{"formula": "KTiBr3", "sg": "P1", "xc": "r2SCAN+U+rVV10 shifted to the HSE06 gap", "principal refractive index at 589 nm approximately along b*": 1.84, "n(589 nm) at 5° from c": 1.85, "index of refraction at 589 nm approximately perpendicular to the bc-plane": 1.92}
{"formula": "BCoO₃", "sg": "P1̄", "xc": "r2SCAN+U shifted to the HSE06 gap", "n(589 nm) at 13° from c": 1.81, "refractive index at 589 nm in a direction 29° from the a axis": 1.92, "principal refractive index at 589 nm approximately along b*": 2.31}
{"formula": "AsPRb₆", "sg": "P6̄m2", "xc": "r2SCAN+rVV10 shifted to the HSE06 gap", "refractive index for 589 nm light polarised normal to the c axis": 1.74, "c-axis refractive index at 589 nm": 2.89}
{"formula": "8H hexagonal BaMnO₃", "xc": "r2SCAN+U shifted to the HSE06 gap", "refractive index for 589 nm light polarised normal to the c axis": 2.28, "c-axis refractive index at 589 nm": 2.48}
{"formula": "Ca₃Cr₂O₈", "sg": "C2", "xc": "r2SCAN+U shifted to the HSE06 gap", "refractive index at 589 nm in a direction 6° from the a axis": 2.22, "n_b(589 nm)": 2.36, "refractive index at 589 nm nearly normal to the ab plane": 2.44}
{"formula": "AgAs₂O₈Sr₂", "sg": "C2/m", "xc": "r2SCAN shifted to the HSE06 gap", "c-axis refractive index at 589 nm": 1.73, "refractive index along a* (λ = 589 nm)": 1.95, "n_b(589 nm)": 2.63}
{"formula": "Cs3Bi2PuTe6", "sg": "C2/m", "xc": "r2SCAN+rVV10 shifted to the HSE06 gap", "n(589 nm, E ⊥ ab)": 2.74, "index of refraction along a at a wavelength of 589 nm": 3.08, "n_b(589 nm)": 3.08}
{"formula": "RbPtPaSe3", "sg": "Cmcm", "xc": "r2SCAN+rVV10 shifted to the HSE06 gap", "index of refraction along a at a wavelength of 589 nm": 3.33, "n_b(589 nm)": 2.91, "c-axis refractive index at 589 nm": 5.26}